Simulation summary

Within ωB97X-D3(BJ), the gas-phase protolysis Ni(CH2CHCH2)Cp + HCl → Ni(CH2CHCH2)Cl + CpH is found to have a distance between the Ni and C atoms of the reacting bond in the first reactant of 2.08 Å, a Mayer bond order in reactant 1 of the Ni–C bond involved in the reaction of 1.74, an atomic charge of Ni in the first reactant from Hirshfeld population analysis of 0.10 e, a reacting H-Cl bond distance in reactant 2 of 1.28 Å and a Mayer bond order of the reacting H-Cl bond in the second reactant of 0.99.
Within LAK, orthorhombic Na$_{3}$Cu$_{4}$S$_{4}$ [Pbam, no. 55] (structure optimized with r2SCAN, axes chosen so that b > a > c) is found to have a (ρ₀λ)_a, constant mean free path of 1200 ×10⁻¹⁶ Ω m², a (ρ₀λ)_b, constant mean free path of 1350 ×10⁻¹⁶ Ω m², a product of bulk resistivity and electron mean free path for current along c, with constant mean free path of 14.7 ×10⁻¹⁶ Ω m² and a ratio λ/⟨σ⟩ of mean free path to direction-averaged conductivity (constant λ) of 43.1 ×10⁻¹⁶ Ω m².